A surface Y atom (bonded to 5 O, and to Cl of the adsorbate; 1.5 Å below the adsorbate-free surface's top heavy atom; one of 3 alike) beside reacted SiMe3Cl (split into C3H9Si (on O) and Cl (on Y)) on OH-terminated bixbyite Y₂O₃(111) with a bridging OH density of 3.1 nm⁻² (coverage 0.52 per nm²) was studied in r2SCAN on r2SCAN+rVV10 geometries (remark: other products may be lower), where its Bader charge on Y in the ground state equals 2.21 e, its Bader charge of Y with the core hole (hole charge included) equals 2.51 e and its range (max − min) of Y 3d5/2 shifts over like atoms in the initial-state approximation equals 0.06 eV.